## tetragonal ordered Hg0.25Zn0.75S in I-42m
r²SCAN results
volumetric mass density: 5.19 g/cc
decomposition energy (negative if stable): 17 meV atom⁻¹
cohesive energy per atom: 2.87 eV per atom

## monoclinic LaNbO4
r²SCAN+rVV10 results
volumetric mass density: 5.94 g/cc
decomposition energy (negative if stable): -84 meV atom⁻¹
cohesive energy per atom: 7.20 eV per atom
lab value: density = 5.906 g/cm³ (monoclinic, powder, X-ray density, XRD unit cell)